{"compound": "Ga2AlP2As", "space_group": "P3m1", "system": "(11-20) surface, 7.9 Å film", "method": "MACE-MPA-0 (machine-learned potential)", "surface energy [J/m²]": 0.69}
{"compound": "monoclinic GaAlO3", "space_group": "C2/m", "system": "(001) surface, 5.6 Å film", "method": "SevenNet-l3i5 (machine-learned potential)", "surface energy [J/m²]": 0.78}